First-principles data

Crystal; Case; Method; Force on iridium directed back towards the surface at 187.58 fs [eV/Å]; Force on iridium directed back towards the surface at 247.58 fs [eV/Å]
clean Ir(100) surface; recoil ejection of Ir from the surface, outward impulse perpendicular to the surface on the uppermost Ir atom with 8 Ir–Ir bonds to the slab, recoil energy 9.032 eV, 0 K cell of area 1.18 nm², single simulation; r²SCAN molecular dynamics; 0.85; 0.28